Simulation summary

Si(OEt)4 adsorbed on bare α-quartz SiO2(0001), closed by siloxane bridges, coverage 0.70 per nm², intact; r²SCAN+rVV10; deformation energy of the surface 0.02 eV; deformation energy of the adsorbate 0.03 eV; interaction energy of the deformed adsorbate and surface -0.79 eV; nonlocal dispersion term of the adsorption energy -0.52 eV